{"compound": "Al3RuZr3Ge2", "space_group": "P31m", "system": "point defect Ga_Ge, site fraction 1/6", "method": "LDA (VWN)", "electronic density of states near the Fermi level (within about 0.4 eV) [states/eV per atom]": 0.533}
{"compound": "Ga4Pt4Ca3", "space_group": "I-42m", "system": "point defect Al_Ga, site fraction 1/12", "method": "SG4", "electronic density of states near the Fermi level (within about 0.4 eV) [states/eV per atom]": 0.334}
{"compound": "Ti3Mo2Ni", "space_group": "P4/mmm", "system": "Zr substituting for Ti (14-fold site), 8.33% Zr", "method": "DFT (PBEsol)", "electronic density of states near the Fermi level (within about 0.4 eV) [states/eV per atom]": 1.072}
{"compound": "H-phase AlTi2N", "system": "point defect Bi_Ti, site fraction 1/16", "method": "hybrid DFT (HSE06)", "electronic density of states near the Fermi level (within about 0.4 eV) [states/eV per atom]": 0.339}
{"compound": "Sr3Pd2Al9", "space_group": "Immm", "system": "Sn substituting for Al (4-fold site), 11.1% Sn", "method": "DFT (LDA)", "electronic density of states near the Fermi level (within about 0.4 eV) [states/eV per atom]": 0.416}
{"compound": "FeYB", "space_group": "P4/nmm", "method": "DFT (r2SCAN)", "electronic density of states near the Fermi level (within about 0.4 eV) [states/eV per atom]": 0.721, "spin polarisation in the vicinity of the Fermi level [%]": -35.53, "largest on-site spin moment [μB]": 1.278}
{"compound": "NiRhMo2", "space_group": "P4/mmm", "method": "DFT (PBEsol)", "electronic density of states near the Fermi level (within about 0.4 eV) [states/eV per atom]": 0.893}
{"compound": "In3RuY2", "space_group": "P63/mmc", "system": "point defect In_Ru^{×}, calculated in a cell of 36 atoms", "method": "DFT (r2SCAN)", "electronic density of states near the Fermi level (within about 0.4 eV) [states/eV per atom]": 0.493}
{"compound": "Y2Pt3AgGe4", "space_group": "P-4m2", "system": "neutral Y-on-Pt antisite (5-fold site), 30-atom cell", "method": "hybrid DFT (HSE06)", "electronic density of states near the Fermi level (within about 0.4 eV) [states/eV per atom]": 0.308}
{"compound": "SrRhSn", "space_group": "P4/nmm", "system": "neutral Rh vacancy, 24-atom cell", "method": "hybrid DFT (HSE06)", "electronic density of states near the Fermi level (within about 0.4 eV) [states/eV per atom]": 0.527}
{"compound": "BiAu3Ca4", "space_group": "R-3m", "method": "DFT (PBEsol)", "electronic density of states near the Fermi level (within about 0.4 eV) [states/eV per atom]": 0.508, "Voigt–Reuss–Hill shear modulus [GPa]": 19.72, "Young's modulus (Voigt–Reuss–Hill average) [GPa]": 52.02, "elastic tensor component C11 [GPa]": 85.54, "elastic tensor component C12 [GPa]": 39.95, "elastic tensor component C13 [GPa]": 34.54}
{"compound": "Rh2Si", "space_group": "Pnma", "system": "Sn substituting for Si, 1 in 8", "method": "DFT (LDA)", "electronic density of states near the Fermi level (within about 0.4 eV) [states/eV per atom]": 0.688}